Simulation summary

When ScTiTaO6 [P42nm] is calculated with HSE06, the calculated smallest direct gap is 3.827 eV.
When tetragonal ZnMgSi2As4 [I-4] is calculated with LDA, the calculated smallest direct gap is 1.003 eV.
We ran PBE0 on cubic ordered Si0.5Sn0.5 [F-43m] (+1% uniaxial strain along [111]) (remark: doubtful: the step to a band edge, which was taken from another method's bands, may not hold here) and found that its calculated smallest direct gap is 1.796 eV.
We ran HSE06@PBE on rhombohedral Ba2PCl [R-3m] and found that its calculated smallest direct gap is 1.822 eV.